Computed values

PBEsol gives Mo_Al at the Σ3 (112)[11̄0] STGB in CsCl-type NiAl (solute concentration at the boundary of 1 atom/0.80 nm²) (remark: not checked against measurements) a segregation energy from a substitutional site in bulk NiAl (negative if bound) (most stable site) of -0.23 eV.